Simulation summary

In-Ga-O in the amorphous phase (In:Ga at. ratio 2:1), O atom (bonded to 3 In; to 2 In and 1 Ga without the defect; 3.33 Å from the defect) at an O vacancy holding two H (charge 0; as two H on metals; the missing O was bonded to 2 In and 2 Ga; nearest metals In at 1.9 Å, Ga at 2.1 Å, In at 2.1 Å, Ga at 2.9 Å and Ga at 3.4 Å) by r2SCAN (remark: not checked against measurements; a learned potential made the glass; includes a lasting rearrangement of the glass; with the core hole its sign may differ) → initial-state ΔBE(O 1s) vs. the O mean in the defect-free film -0.32 eV, initial-state O 1s core-level binding energy shift relative to the same atom in the defect-free structure 0.22 eV
a-In2O3, O atom (of a hydroxyl; neighbours In at 2.15 Å (which has 5 O), In at 2.17 Å (5 O), In at 2.52 Å (6 O); H at 0.989 Å; 0.99 Å from the defect) at an O vacancy holding two H (charge +2; as one H on metal and a hydroxyl; the missing O was bonded to 4 In; nearest metals In at 2.0 Å, In at 2.3 Å, In at 2.4 Å, In at 2.9 Å and In at 4.0 Å) by r2SCAN (remark: not checked against measurements; a learned potential made the glass; without the cell's charged background, about 0.2 eV higher per unit of positive charge; with the core hole its sign may differ) → initial-state ΔBE(O 1s) vs. the O mean in the defect-free film 0.84 eV, initial-state O 1s core-level binding energy shift relative to the same atom in the defect-free structure 1.53 eV
In-Zn-O in the amorphous phase (In:Zn at. ratio 2:1), O atom (bonded to 4 In; 3.77 Å from the defect) at an O vacancy holding two H (charge 0; as two H on metals; the missing O was bonded to 2 In and 2 Zn; nearest metals Zn at 2.1 Å, In at 2.3 Å, In at 2.5 Å, In at 3.0 Å and Zn at 3.3 Å) by r2SCAN (remark: not checked against measurements; a learned potential made the glass; includes a lasting rearrangement of the glass; with the core hole its sign may differ) → initial-state ΔBE(O 1s) vs. the O mean in the defect-free film -0.05 eV, initial-state O 1s core-level binding energy shift relative to the same atom in the defect-free structure -0.39 eV
In-Zn-O in the amorphous phase (In:Zn at. ratio 1:3), O atom (bonded to 4 Zn; 3.94 Å from the defect) at an O vacancy holding one H (charge +1; as H on metal; the missing O was bonded to 4 Zn; nearest metals Zn at 1.9 Å, Zn at 2.0 Å, Zn at 2.0 Å, Zn at 3.0 Å and Zn at 3.5 Å) by r2SCAN (remark: not checked against measurements; a learned potential made the glass; without the cell's charged background, about 0.2 eV higher per unit of positive charge; with the core hole its sign may differ) → initial-state ΔBE(O 1s) vs. the O mean in the defect-free film 0.15 eV, initial-state O 1s core-level binding energy shift relative to the same atom in the defect-free structure 0.14 eV
amorphous In-Ga-Zn-O (In:Ga:Zn = 3:2:1), O atom (bonded to 4 In; 3.26 Å from the defect) at interstitial H (charge -1; as a hydroxyl; nearest metals Ga at 2.6 Å, Ga at 2.6 Å, In at 2.6 Å, Ga at 2.6 Å and In at 2.7 Å) by r2SCAN (remark: not checked against measurements; a learned potential made the glass; it may ionize in a larger cell; metals trap two of the electrons, and in HSE06 such forms are almost never as stable as charge +1; without the cell's charged background, about 0.2 eV higher per unit of positive charge; with the core hole its sign may differ) → initial-state ΔBE(O 1s) vs. the O mean in the defect-free film 0.07 eV, initial-state O 1s core-level binding energy shift relative to the same atom in the defect-free structure 0.06 eV
In-Zn-O in the amorphous phase (In:Zn at. ratio 5:1), O atom (of a hydroxyl; neighbours In at 2.18 Å (which has 6 O), In at 2.19 Å (5 O), In at 2.32 Å (6 O); H at 0.983 Å; 0.98 Å from the defect) at interstitial H (charge +1; as a hydroxyl; nearest metals Zn at 2.3 Å, In at 2.4 Å, In at 2.4 Å, In at 2.6 Å and In at 3.7 Å) by r2SCAN (remark: not checked against measurements; a learned potential made the glass; without the cell's charged background, about 0.2 eV higher per unit of positive charge; with the core hole its sign may differ) → initial-state ΔBE(O 1s) vs. the O mean in the defect-free film 0.82 eV, initial-state O 1s core-level binding energy shift relative to the same atom in the defect-free structure 1.56 eV
amorphous In-Ga-Zn-O (In:Ga:Zn = 1:2:1), O atom (neighbours Ga at 1.81 Å (which has 4 O), Zn at 2.01 Å (4 O), Zn at 2.06 Å (5 O), In at 2.24 Å (7 O)), quenched structure 5, no defects by r2SCAN (remark: not checked against measurements; a learned potential made the glass) → initial-state ΔBE(O 1s) vs. the O mean in the defect-free film -0.47 eV
amorphous In-Ga-Zn oxide (In:Ga:Zn = 2:1:2), O atom (bonded to 2 In, 1 Ga and 1 Zn; 3.22 Å from the defect) at an O vacancy with one H 2.2 Å away (charge -1; as H on metal; the missing O was bonded to 3 In and 1 Ga; the metals nearest to the vacant site are Ga at 1.6 Å, In at 2.2 Å, In at 2.5 Å, In at 2.5 Å and Ga at 3.4 Å) by r2SCAN (remark: not checked against measurements; a learned potential made the glass; it may ionize in a larger cell; metals trap two of the electrons, and in HSE06 such forms are almost never as stable as charge +1; without the cell's charged background, about 0.2 eV higher per unit of positive charge; with the core hole its sign may differ) → initial-state ΔBE(O 1s) vs. the O mean in the defect-free film 0.25 eV, initial-state O 1s core-level binding energy shift relative to the same atom in the defect-free structure -0.16 eV
Ga-Zn-O in the amorphous phase (Ga:Zn at. ratio 1:2), O atom (bonded to 3 Zn; 3.46 Å from the defect) at an O vacancy (charge +2; the missing O was bonded to 1 Ga and 3 Zn; nearest metals Zn at 2.3 Å, Zn at 2.8 Å, Zn at 3.3 Å, Zn at 3.3 Å and Zn at 3.6 Å) by r2SCAN (remark: not checked against measurements; a learned potential made the glass; includes a lasting rearrangement of the glass; without the cell's charged background, about 0.2 eV higher per unit of positive charge; with the core hole its sign may differ) → initial-state ΔBE(O 1s) vs. the O mean in the defect-free film -0.82 eV, initial-state O 1s core-level binding energy shift relative to the same atom in the defect-free structure -0.32 eV
Ga-Zn-O in the amorphous phase (Ga:Zn at. ratio 1:5), O atom (bonded to 4 Zn; 3.00 Å from the defect) at an O vacancy holding one H (charge +1; as H on metal; the missing O was bonded to 1 Ga and 2 Zn; nearest metals Ga at 1.8 Å, Zn at 1.9 Å, Zn at 2.4 Å, Zn at 3.3 Å and Zn at 3.6 Å) by r2SCAN (remark: not checked against measurements; a learned potential made the glass; without the cell's charged background, about 0.2 eV higher per unit of positive charge; with the core hole its sign may differ) → initial-state ΔBE(O 1s) vs. the O mean in the defect-free film 0.27 eV, initial-state O 1s core-level binding energy shift relative to the same atom in the defect-free structure 0.53 eV
amorphous In-Ga-Zn-O (In:Ga:Zn = 3:1:1), O atom (bonded to 4 In; 3.52 Å from the defect) at interstitial H (charge -1; as a hydroxyl; nearest metals Ga at 2.6 Å, Ga at 2.7 Å, In at 2.7 Å, In at 2.8 Å and In at 3.2 Å) by r2SCAN (remark: not checked against measurements; a learned potential made the glass; metals trap two of the electrons, and in HSE06 such forms are almost never as stable as charge +1; without the cell's charged background, about 0.2 eV higher per unit of positive charge; with the core hole its sign may differ) → initial-state ΔBE(O 1s) vs. the O mean in the defect-free film -0.27 eV, initial-state O 1s core-level binding energy shift relative to the same atom in the defect-free structure -0.67 eV
amorphous In-Ga oxide (In:Ga = 1:2), O atom (bonded to 3 Ga; 2.95 Å from the defect) at interstitial H (charge -1; as a hydroxyl; nearest metals Ga at 2.3 Å, Ga at 2.5 Å, Ga at 2.5 Å, Ga at 2.6 Å and In at 3.0 Å) by r2SCAN (remark: not checked against measurements; a learned potential made the glass; metals trap two of the electrons, and in HSE06 such forms are almost never as stable as charge +1; includes a lasting rearrangement of the glass; without the cell's charged background, about 0.2 eV higher per unit of positive charge; with the core hole its sign may differ) → initial-state ΔBE(O 1s) vs. the O mean in the defect-free film -0.17 eV, initial-state O 1s core-level binding energy shift relative to the same atom in the defect-free structure -0.24 eV
Ga-Zn-O in the amorphous phase (Ga:Zn at. ratio 2:1), O atom (bonded to 2 Ga and 1 Zn; 3.14 Å from the defect) at an O vacancy with one H 2.0 Å away (charge -1; as H on metal; the missing O was bonded to 2 Ga and 2 Zn; the metals nearest to the vacant site are Ga at 1.5 Å, Zn at 1.6 Å, Ga at 2.0 Å, Zn at 2.7 Å and Zn at 2.8 Å) by r2SCAN (remark: not checked against measurements; a learned potential made the glass; metals trap two of the electrons; without the cell's charged background, about 0.2 eV higher per unit of positive charge; with the core hole its sign may differ) → initial-state ΔBE(O 1s) vs. the O mean in the defect-free film -0.10 eV, initial-state O 1s core-level binding energy shift relative to the same atom in the defect-free structure -0.30 eV
amorphous In-Zn oxide (In:Zn = 1:2), O atom (bonded to 1 In and 3 Zn; 2.77 Å from the defect) at interstitial H (charge -1; as H on metal; nearest metals Zn at 1.7 Å, Zn at 1.7 Å, Zn at 2.6 Å, Zn at 2.7 Å and Zn at 2.9 Å) by r2SCAN (remark: not checked against measurements; a learned potential made the glass; usually not the lowest form at this charge; includes a lasting rearrangement of the glass; without the cell's charged background, about 0.2 eV higher per unit of positive charge; with the core hole its sign may differ) → initial-state ΔBE(O 1s) vs. the O mean in the defect-free film -0.11 eV, initial-state O 1s core-level binding energy shift relative to the same atom in the defect-free structure -0.19 eV
In-Zn-O in the amorphous phase (In:Zn at. ratio 1:1), O atom (bonded to 3 In; 3.16 Å from the defect) at interstitial H (charge -1; as a hydroxyl; nearest metals Zn at 2.5 Å, Zn at 2.5 Å, In at 2.6 Å, In at 2.9 Å and In at 3.1 Å) by r2SCAN (remark: not checked against measurements; a learned potential made the glass; it may ionize in a larger cell; metals trap two of the electrons, and in HSE06 such forms are almost never as stable as charge +1; includes a lasting rearrangement of the glass; without the cell's charged background, about 0.2 eV higher per unit of positive charge; with the core hole its sign may differ) → initial-state ΔBE(O 1s) vs. the O mean in the defect-free film -0.29 eV, initial-state O 1s core-level binding energy shift relative to the same atom in the defect-free structure -0.05 eV
Ga-Zn-O in the amorphous phase (Ga:Zn at. ratio 1:1), O atom (neighbours Ga at 1.80 Å (which has 4 O), Zn at 1.98 Å (4 O), Ga at 2.02 Å (5 O)), quenched structure 6, no defects by r2SCAN (remark: not checked against measurements; a learned potential made the glass) → initial-state ΔBE(O 1s) vs. the O mean in the defect-free film -0.52 eV